First-principles data

Task: estimate the r²SCAN with semicore states result for an O atom (bonded to 2 In and 2 Ga at 1.88 to 2.24 Å) in InGaZnO$_4$ in a low-density amorphous state at 5.53 g/cm³ (defect-free, melt-quenched sample 8) (remark: such values missed their lab check; a learned potential made the glass).
Answer: NQCC C_Q for ¹⁷O 2.54 MHz